orthorhombic NbCuNi6 (space group Cmmm, orthorhombic)
functional: PET-OMAD-S (machine-learned potential)
remark: without LO-TO splitting
maximum zone-center phonon frequency (no LO-TO splitting): 274 1/cm

tetragonal AgCuAl2Se4 (space group I-42m, tetragonal)
functional: DFT-r2SCAN
cell length a: 5.595 Å
c-axis length: 11.77 Å
theoretical density: 4.878 g/cc
mean distance to the closest neighbouring atom: 2.444 Å

tetragonal Ti3TaMoAl (space group I4/mmm, tetragonal)
functional: OFR2
D(E) averaged from about 0.4 eV below to about 0.4 eV above EF: 1.228 states/eV per atom

CuSn2 (space group Pnnm), on the lattice of AuSn2
functional: DFT-r2SCAN
minimum optical phonon frequency ω_min at the Γ point (imaginary modes negative): 36.81 1/cm